We ran TM on a (100) slab of Ag4In5 (~10 Å thick, outermost In replaced by Au) (remark: doubtful: the cells may differ in a second way, such as a distortion that only some of them made, so their differences needn't come from the stated change) and found that its WF is 4.22 eV.